Simulation summary

We ran DFT-HSE06 on a (101)-oriented surface of HfPd$_{4}$Zn$_{5}$ (P4/mmm) (12.1 Å thick) (remark: doubtful: it includes the strain energy of another functional's geometry) and found that its surface energy γ is 1.6 J m-2.
We ran DFT (LDA) on a (11-20)-oriented surface of YCu$_{2}$As$_{2}$ (P-3m1) (6.0 Å thick) (remark: doubtful: it includes the strain energy of another functional's geometry) and found that its surface energy γ is 1.3 J m-2.
We ran HSEsol on a (100)-oriented surface of SrZn$_{2}$Sn$_{2}$ (P2$_{1}$/m) (18.7 Å thick) (remark: doubtful: it includes the strain energy of another functional's geometry) and found that its surface energy γ is 0.7 J m-2.
When the (100) surface of Y2CuSe (Cmcm) (11.6 Å film) is calculated with vdW-DF3-opt1 (remark: doubtful: it includes the strain energy of another functional's geometry), the surface energy γ is 1.4 J m-2.
We ran r²SCAN+D3(BJ) on a (10-10)-oriented surface of V$_{3}$Mo$_{3}$Si$_{2}$ (R32) (7.8 Å thick) and found that its surface energy γ is 3.5 J m-2.
We ran r²SCAN+SOC on a (10-10)-oriented surface of Zr$_{2}$Ta$_{3}$Ir (P6$_{3}$/mmc) (14.3 Å thick) and found that its surface energy γ is 2.5 J m-2.
We ran PET-MAD-S 1.6 (machine-learned potential) on the (010) surface of Na2HgF4 (C2/m) (8.5 Å film) and found that its surface energy γ is 0.5 J m-2.
When a (11-20)-oriented surface of sodium diselenide (P6$_{3}$/mmc) (9.3 Å thick) is calculated with DFT-r2SCAN, the surface energy γ is 0.4 J m-2.
When a (101)-oriented surface of SrRu$_{2}$Ge$_{2}$ (I4/mmm) (7.9 Å thick) is calculated with MACE-MPA-0 (machine-learned potential), the surface energy γ is 1.3 J m-2.
When a (100)-oriented surface of Hf$_{2}$In$_{4}$Ga (P4/mbm) (15.0 Å thick) is calculated with OFR2 (remark: doubtful: it includes the strain energy of another functional's geometry), the surface energy γ is 1.4 J m-2.
When a (11-20)-oriented surface of V$_{4}$GaGeC$_{2}$ (P-6m2) (7.3 Å thick) is calculated with DFT-r2SCAN, the surface energy γ is 2.6 J m-2.
We ran DFT-HSE06 on a (010)-oriented surface of GeSi$_{3}$C$_{3}$Sn (Amm2) (6.9 Å thick) (remark: doubtful: it includes the strain energy of another functional's geometry) and found that its surface energy γ is 1.6 J m-2.
We ran PET-OMAD-S (machine-learned potential) on a (100)-oriented surface of Cs$_{2}$VOF$_{5}$ (I4mm) (6.2 Å thick) and found that its surface energy γ is 0.1 J m-2.
When the (11-20) surface of InGa4PSb4 (R3m) (4.3 Å film) is calculated with DFT-HSE06 (remark: doubtful: it includes the strain energy of another functional's geometry), the surface energy γ is 0.4 J m-2.
When a (11-20)-oriented surface of ordered Cd$_{0.75}$Hg$_{0.25}$Te (P3m1) (4.6 Å thick) is calculated with DFT (LDA) (remark: doubtful: it includes the strain energy of another functional's geometry), the surface energy γ is 0.3 J m-2.
We ran PET-OMat-S (machine-learned potential) on a (11-20)-oriented surface of ordered LaNiAs$_{0.5}$P$_{0.5}$ (P-6m2) (6.1 Å thick) and found that its surface energy γ is 1.2 J m-2.
We ran DFT-r2SCAN on a (100)-oriented surface of Mg$_{3}$Ru (I4/mmm) (8.2 Å thick) and found that its surface energy γ is 1.1 J m-2.
We ran DFT-PBEsol on a (101)-oriented surface of Hf$_{3}$Mn$_{2}$Fe (P4/mmm) (11.8 Å thick) and found that its surface energy γ is 2.5 J m-2.
When a (001)-oriented surface of YIr$_{4}$Ga$_{6}$ (I-42m) (13.8 Å thick) is calculated with HISS (remark: doubtful: it includes the strain energy of another functional's geometry), the surface energy γ is 1.8 J m-2.
We ran DFT (LDA) on a (010)-oriented surface of Ga$_{2}$V$_{2}$O$_{7}$ (C2/m) (4.3 Å thick) (remark: doubtful: it includes the strain energy of another functional's geometry) and found that its surface energy γ is 1.3 J m-2.
When a (101)-oriented surface of Zr$_{5}$RuCo$_{4}$ (P4/mmm) (9.3 Å thick) is calculated with r²SCAN+rVV10 (remark: doubtful: it includes the strain energy of another functional's geometry), the surface energy γ is 2.7 J m-2.
We ran vdW-DF-C09 on a (110)-oriented surface of LiScIrSb (F-43m) (9.0 Å thick) (remark: doubtful: it includes the strain energy of another functional's geometry) and found that its surface energy γ is 1.5 J m-2.
We ran DFT-HSE06 on a (001)-oriented surface of Ti$_{3}$Zn$_{2}$N (P4$_{1}$32) (10.1 Å thick) (remark: doubtful: it includes the strain energy of another functional's geometry) and found that its surface energy γ is 2.2 J m-2.
We ran DFT-PBEsol on a (100)-oriented surface of Co$_{4}$PtNi$_{8}$ (C2/m) (3.9 Å thick) and found that its surface energy γ is 2.8 J m-2.
We ran DFT-PBEsol on a (100)-oriented surface of V$_{4}$Rh$_{5}$ (I4/mmm) (8.0 Å thick) and found that its surface energy γ is 2.8 J m-2.
When a (001)-oriented surface of HfTiSi (P4/nmm) (14.5 Å thick) is calculated with DFT-PBEsol, the surface energy γ is 2.1 J m-2.
When a (11-20)-oriented surface of LiBa$_{2}$CuP$_{2}$ (P-6m2) (4.3 Å thick) is calculated with DFT-r2SCAN, the surface energy γ is 0.6 J m-2.
When the (100) surface of ZrPt7Si2 (I4/mmm) (7.9 Å film) is calculated with optPBE-vdW (remark: doubtful: it includes the strain energy of another functional's geometry), the surface energy γ is 1.9 J m-2.
When a (010)-oriented surface of LaPdCuSn$_{2}$ (P2$_{1}$/m) (13.4 Å thick) is calculated with DFT-PBEsol, the surface energy γ is 1.1 J m-2.
When a (100)-oriented surface of Au$_{6}$Sn$_{3}$Bi (Cmc2$_{1}$) (9.3 Å thick) is calculated with DFT (LDA) (remark: doubtful: it includes the strain energy of another functional's geometry), the surface energy γ is 0.7 J m-2.
We ran r²SCAN+rVV10+SOC on a (010)-oriented surface of ZrTa$_{2}$C$_{3}$ (C2/c) (14.3 Å thick) (remark: doubtful: it includes the strain energy of another functional's geometry) and found that its surface energy γ is 3.6 J m-2.
We ran HISS on a (100)-oriented surface of Rb$_{2}$NiBr$_{5}$ (I4mm) (11.1 Å thick) (remark: doubtful: it includes the strain energy of another functional's geometry) and found that its surface energy γ is 0.1 J m-2.